Calculated properties

With TASK on r2SCAN+rVV10 geometries, we obtain for a short-circuited W(110)/HfO2(001)/W(110) capacitor with a polar Pca2_1 film (8 cation planes thick, bcc W strained to fit the film, abrupt single-domain model, polarization counted from cubic fluorite, with 1 O added for each outermost cation at its top interface) (remark: not checked against measurements; such voltages were far off in lab checks, mostly with the wrong sign) a built-in potential at zero displacement field (top minus bottom electron barrier) of -0.04 V.